| Compound | Symmetry | System | Method | Remark | PL band width W(0 K) for electron capture by the +1 state [eV] |
|---|---|---|---|---|---|
| wurtzite GaN | P63mc | Co on Ga's site, net spin 5 μB at charge +1 and 4 μB at charge 0 | DD-r2SCAN | such values missed their lab check | 0.40 |